Task: estimate the PBEsol result for Ag2LaY (Fm-3m).
Answer: volume per atom 24.9 Å3/atom

Task: estimate the r2SCAN+rVV10 result for Fe substituting for Ru in Sr3CoRuO6 (R-3c) (1 in 4).
Answer: total magnetic moment per cell 20 μ_B and maximum atom-resolved spin moment 2.691 μ_B

Task: estimate the SG4 result for the (0001) Ge2Ni3 surface (R-3m) (t_film = 12.2 Å) (remark: doubtful: it includes the strain energy of another functional's geometry).
Answer: surface energy per unit area 1.65 J/m^2

Q: What does v2-sregTM give for Be17Zr2 (R-3m)?
A: The near-Fermi-level density of states (DOS, window half-width ≈ 0.4 eV) is 0.162 states/eV per atom.

Q: What does r²SCAN give for GaNTi2 MAX phase?
A: The near-Fermi-level density of states (DOS, window half-width ≈ 0.4 eV) is 0.414 states/eV per atom.

Task: estimate the PBEsol result for the (001) CrB-type SiY surface (t_film = 22.8 Å).
Answer: computed bandgap 0.00 eV
In experiments on bulk SiY (Cmcm), the band gap is 0 eV (metallic, no gap).

Task: estimate the r2SCAN+rVV10 result for TaIrCoAl (P4mm).
Answer: near-Fermi-level density of states (DOS, window half-width ≈ 0.4 eV) 0.576 states/eV per atom

Task: estimate the PBEsol result for the Vac_N⁰ defect (next to 6 V) in GaHfNV (P-3m1) (32-atom simulation cell, with respect to the elemental phases).
Answer: formation energy E_f 3.66 eV

Task: estimate the r2SCAN+rVV10 result for the (100) ordered AlP0.8Sb0.2 surface (I-4) (t_film = 4.4 Å) (remark: doubtful: it includes the strain energy of another functional's geometry).
Answer: surface energy per unit area 1.31 J/m^2

Q: What does PBEsol give for the (010) surface of HfZr3S6 (C2/m) (5.3 Å film)?
A: The near-Fermi-level density of states (DOS, window half-width ≈ 0.2 eV) is 0.528 states/eV per atom.

Task: estimate the HSE06 result for the Be_Zn⁰ defect (site 3 of 6) in BePbS8Zn6 (Cm) (32-atom supercell).
Answer: computed largest energy gap near the Fermi level 1.524 eV and computed electronic gap between occupied and empty levels 1.524 eV

Q: What does HSE06 give for Cd2Zn4S2TeSe3 (Cm)?
A: The calculated density is 5.099 g/cm^3, the avg. NN distance rNN is 2.448 Å, the a-axis length is 21.42 Å, the unit-cell edge length b is 4.128 Å, the c-axis length is 7.146 Å and the conventional unit-cell parameter β is 109.5 °.

Q: What does r2SCAN+SOC give for the He_i⁰ defect in Ag2F6GaPd (P-1) (30-atom simulation cell, with respect to the elemental phases) (remark: doubtful: it includes the strain energy of another functional's geometry)?
A: The formation energy E_f is 0.68 eV.

Q: What does PBEsol give for Fe2KLaO6 (P4/mmm)?
A: The near-Fermi-level density of states (DOS, window half-width ≈ 0.4 eV) is 0.305 states/eV per atom and the maximum atom-resolved spin moment is 2.456 μ_B.

Task: estimate the rVV10 result for an ultrathin sheet of ordered MoSSe0.5Te0.5 (C2/m) (3-layer) (remark: doubtful).
Answer: conduction band minimum below the vacuum level 4.05 eV

Q: What does PBEsol give for the Ni_Pt⁰ defect (next to 2 Co, 10 Fe and 2 Ni) in Co2Fe11NiPt2 (Pmm2) (32-atom supercell)?
A: The near-Fermi-level density of states (DOS, window half-width ≈ 0.4 eV) is 0.909 states/eV per atom, the spin polarisation in the vicinity of the Fermi level is -51.73 %, the total magnetic moment per cell is 69.36 μ_B and the maximum atom-resolved spin moment is 2.793 μ_B.

Q: What does SOGGA give for gamma-Nb5Si3?
A: The near-Fermi-level density of states (DOS, window half-width ≈ 0.4 eV) is 0.714 states/eV per atom.

Q: What does HSE06 give for a neutral Te-on-Mn antisite in a sheet of TaMnTe2 (32-atom cell, from the pure elements) (remark: doubtful: it includes the strain energy of another functional's geometry)?
A: The formation energy E_f is 2.01 eV.

Q: What does PBEsol give for Sr2Ni2S5O (Amm2)?
A: The volume per atom is 17.8 Å3/atom.

Q: What does HSE06 give for Ni2PdPt3Si6 (Pmm2)?
A: The near-Fermi-level density of states (DOS, window half-width ≈ 0.4 eV) is 0.199 states/eV per atom.

Task: estimate the LDA result for a neutral Cu vacancy (site 2 of 3) in La4Cu3Bi8 (P-4m2) (30-atom cell, from the pure elements) (remark: doubtful: it includes the strain energy of another functional's geometry).
Answer: formation energy E_f -0.08 eV

Task: estimate the HSE06+D3(BJ) result for HfTi3Se8 (P-3m1) (remark: doubtful: it includes the strain energy of another functional's geometry).
Answer: energy relative to the composition-weighted average of HfSe2 and TiSe2 in their P-3m1 forms 13.54 meV per atom

Task: estimate the HSE06 result for PdTa8 (I4/mmm).
Answer: computed bandgap 0.00 eV

Task: estimate the HSEsol result for the (101) CuSn4 surface (P4/nbm) (t_film = 8.6 Å) (remark: doubtful: it includes the strain energy of another functional's geometry).
Answer: surface energy per unit area 0.50 J/m^2

Task: estimate the PBEsol result for the Cu_Fe defect (next to 4 Fe and 8 Pt) in CoFe6NiPt2 (P4mm) (x_Cu = 16.7%).
Answer: near-Fermi-level density of states (DOS, window half-width ≈ 0.4 eV) 0.865 states/eV per atom, spin polarisation in the vicinity of the Fermi level -30.62 %, total magnetic moment per cell 16.19 μ_B and maximum atom-resolved spin moment 2.888 μ_B

Q: What does HSEsol give for the Ir_Pt defect in L12 MnPt3 (x_Ir = 8.33%)?
A: The near-Fermi-level density of states (DOS, window half-width ≈ 0.4 eV) is 0.500 states/eV per atom, the spin polarisation in the vicinity of the Fermi level is 14.23 %, the total magnetic moment per cell is 18.67 μ_B and the maximum atom-resolved spin moment is 4.265 μ_B.

Task: estimate the r²SCAN result for the Sn_Si defect in ordered ZrGe1.5Si0.5N4 (R3m) (on 1 of 4 sublattice sites).
Answer: a-axis length 6.026 Å, c-axis length 15.10 Å, mean distance between the dopant and its 3 nearest neighbours 2.054 Å and atomic volume change ΔΩ/Ω0 -1.332 %

Q: What does HSE06 give for the Al_Cu defect (site 2 of 2) in CuO6Ta2 (Immm) (on 1 of 4 sublattice sites)?
A: The computed electronic gap between occupied and empty levels is 0.227 eV, the total magnetic moment per cell is 2 μ_B and the maximum atom-resolved spin moment is 0.757 μ_B.

Q: What does rev-vdW-DF2 give for the Fe_Cu defect in Al6CuRu3 (C2) (on 1 of 4 sublattice sites) (remark: doubtful: it includes the strain energy of another functional's geometry)?
A: The substitution energy E_sub is -0.77 eV.

Q: What does PBEsol give for RhPSe (P213)?
A: The E_f is -0.70 eV atom⁻¹.

Task: estimate the PBEsol result for the (11-20) AuC2SV4 surface (P-6m2) (t_film = 7.5 Å).
Answer: near-Fermi-level density of states (DOS, window half-width ≈ 0.2 eV) 0.854 states/eV per atom

Q: What does r²SCAN give for the Cl_N defect (site 2 of 3) in N4OTi8 (P-4m2) (on 1 of 8 sublattice sites)?
A: The near-Fermi-level density of states (DOS, window half-width ≈ 0.4 eV) is 0.613 states/eV per atom.